crystal	case	theory	remark	minimum energy thermochemically required for the reaction at 0 K [eV]
the gas-phase dissociative electron attachment e⁻ + Mo(iPrCp)2H2 → Mo(iPrCp)2H + H⁻	-	B2GP-PLYP-D3(BJ)//ωB97X-D3(BJ)	not checked against measurements	2.39
gas-phase ion-pair formation e⁻ + TeMe → Te⁻ + CH3⁺ + e⁻	-	B2GP-PLYP-D3(BJ)//ωB97X-D3(BJ)	not checked against measurements	10.13
dissociative electron attachment to gas-phase AlFCl2 yielding F⁻ and AlCl2	-	r2SCAN-D4//ωB97X-D3(BJ)	not checked against measurements	3.17
gas-phase dissociative electron attachment e⁻ + SeH(OtBu) → SeH + OtBu⁻	-	B2GP-PLYP-D3(BJ)//ωB97X-D3(BJ)	not checked against measurements	0.39
dissociative electron attachment to gas-phase SiF3(OAc) yielding F⁻ and SiF2(OAc)	-	B2GP-PLYP-D3(BJ)//ωB97X-D3(BJ)	not checked against measurements	3.58
Ta(OH)3⁻ formation by electron attachment to gas-phase TaO(OH)3 with loss of a neutral oxygen atom	-	ωB97M-V//ωB97X-D3(BJ)	not checked against measurements	8.02
the gas-phase dissociative electron attachment e⁻ + AlMe(OH)2 → AlMe(OH) + OH⁻	-	B2GP-PLYP-D3(BJ)//ωB97X-D3(BJ)	not checked against measurements	3.78
the gas-phase dissociative ionization e⁻ + Ru(NH3) → Ru + NH3⁺ + 2 e⁻	-	B2GP-PLYP-D3(BJ)//ωB97X-D3(BJ)	not checked against measurements; a ground state's spin is unsure; an atom's spin-orbit lowering may be too small	10.44
the gas-phase dissociative ionization e⁻ + MeNH2 → CH2NH2 + H⁺ + 2 e⁻	parent molecule: methylamine	PBE0-D3(BJ)//ωB97X-D3(BJ)	-	17.39
gas-phase dissociative ionization e⁻ + MoO(OEt) → Mo(OEt) + O⁺ + 2 e⁻	-	CCSD(T)//ωB97X-D3(BJ)	not checked against measurements; a large triples correction	20.40
electron-impact ion-pair formation from gas-phase GeBr3I giving GeBr2I⁺ and Br⁻	-	r2SCAN-D4//ωB97X-D3(BJ)	not checked against measurements	7.61
the gas-phase ion-pair formation e⁻ + GeMe3(tBu) → GeMe3⁻ + tBu⁺ + e⁻	-	ωB97M-V//ωB97X-D3(BJ)	not checked against measurements	8.48
dissociative electron ionisation of an isolated PtO(OH) molecule into Pt(OH)⁺, atomic oxygen and 2 outgoing electrons	-	r2SCAN-D4//ωB97X-D3(BJ)	not checked against measurements	14.15
the gas-phase dissociative electron attachment e⁻ + CH2CHO → CHCHO⁻ + H	parent molecule: vinoxy radical	CCSD(T)//ωB97X-D3(BJ)	not checked against measurements	2.92
dissociative electron attachment to gas-phase IrO2(OH)2 producing IrO2(OH)⁻ and OH	-	ωB97M-V//ωB97X-D3(BJ)	not checked against measurements	-0.76
gas-phase dissociative ionization e⁻ + ZrF4(thf) → ZrF4 + THF⁺ + 2 e⁻	thf: tetrahydrofuran	r2SCAN-D4//ωB97X-D3(BJ)	not checked against measurements	9.88
the gas-phase dissociative electron attachment e⁻ + RuOCl → RuCl + O⁻	-	PBE0-D3(BJ)//ωB97X-D3(BJ)	not checked against measurements; a ground state's spin is unsure	3.22
gas-phase dissociative electron attachment e⁻ + HfCl2(OMe)2 → HfCl(OMe)2 + Cl⁻	-	PBE0-D3(BJ)//ωB97X-D3(BJ)	not checked against measurements	1.75
gas-phase electron-impact dissociative ionization B2(OH)4 + e⁻ → OH⁺ + HOBB(OH)2 + 2e⁻	parent molecule: tetrahydroxydiboron	PBE0-D3(BJ)//ωB97X-D3(BJ)	not checked against measurements	19.08
gas-phase dissociative electron attachment e⁻ + Ti(MeCp)Cl3 → Ti(MeCp)Cl2⁻ + Cl	-	ωB97M-V//ωB97X-D3(BJ)	not checked against measurements	1.92
gas-phase dissociative ionization e⁻ + ScMe → Sc⁺ + CH3 + 2 e⁻	-	ωB97M-V//ωB97X-D3(BJ)	not checked against measurements; spin-contaminated	8.74
the gas-phase ion-pair formation e⁻ + InMe2(OtBu) → InMe(OtBu)⁺ + CH3⁻ + e⁻	-	PBE0-D3(BJ)//ωB97X-D3(BJ)	not checked against measurements	8.87
dissociative electron ionisation of an isolated SnHBr2 molecule into SnBr2⁺, atomic hydrogen and 2 outgoing electrons	-	B2GP-PLYP-D3(BJ)//ωB97X-D3(BJ)	not checked against measurements	10.43
ionizing electron–CF3CF2CH3 collision in the gas phase that yields the C2F5 cation, a neutral CH3 fragment and 2 free electrons	parent molecule: 1,1,1,2,2-pentafluoropropane	B2GP-PLYP-D3(BJ)//ωB97X-D3(BJ)	this method's mean absolute error is over its lab check's limit	13.43
gas-phase dissociative ionization e⁻ + PO(OMe) → PO + OCH3⁺ (rearranged) + 2 e⁻	-	ωB97M-V//ωB97X-D3(BJ)	not checked against measurements	11.50
CH3⁻ formation from NiPr by gas-phase DEA with loss of neutral CH3CHN	parent molecule: isopropylnitrene	ωB97M-V//ωB97X-D3(BJ)	not checked against measurements	0.81
the gas-phase dissociative electron attachment e⁻ + SiI(OMe)2 → SiI(OMe)⁻ + OCH3	-	B2GP-PLYP-D3(BJ)//ωB97X-D3(BJ)	not checked against measurements	2.20
O2CH⁻ formation from Zn(O2CH)2 by gas-phase DEA with loss of neutral Zn(O2CH)	-	ωB97M-V//ωB97X-D3(BJ)	not checked against measurements	1.05
the gas-phase dissociative ionization e⁻ + GeCl(OH) → GeCl + OH⁺ + 2 e⁻	-	r2SCAN-D4//ωB97X-D3(BJ)	not checked against measurements	17.38
gas-phase dissociative electron attachment e⁻ + TiCl(OMe)2 → Ti(OMe)2⁻ + Cl	-	B2GP-PLYP-D3(BJ)//ωB97X-D3(BJ)	not checked against measurements; spin-contaminated	4.51
dissociative electron attachment to gas-phase RhH(PF3)4 producing RhH(PF3)3⁻ and PF3	-	ωB97M-V//ωB97X-D3(BJ)	not checked against measurements	-0.65
dissociative electron attachment to gas-phase CFBrI2 yielding F⁻ and CBrI2	-	B2GP-PLYP-D3(BJ)//ωB97X-D3(BJ)	not checked against measurements	0.84